Computed values

KLi2PS4 (I-42m); DFT-PBEsol (remark: without LO-TO splitting); maximum zone-center phonon frequency (no LO-TO splitting): 534 cm⁻¹